First-principles data

Formula  System  Theory  Remark  Areal density of contacts between potassium in the film and nickel in the electrode [per nm²]  d_min(K_film–Ni_electrode) [Å]  Mean contact distance between the film's potassium and the electrode's nickel atoms [Å]  Areal density of contacts between potassium in the film and lanthanum in the electrode [per nm²]  d_min(K_film–La_electrode) [Å]  Mean contact distance between the film's potassium and the electrode's lanthanum atoms [Å]
a shorted capacitor of tetragonal (P4mm) KNbO3 (001) between NiO2-ended LaNiO3(001) electrodes  17 cation planes thick, ending in KO, cubic perovskite LaNiO3 strained to fit the film, abrupt single-domain model, at the interface that the polarization points away from  r2SCAN+rVV10  not checked against measurements  25.4  3.31  3.31  6.3  3.61  3.61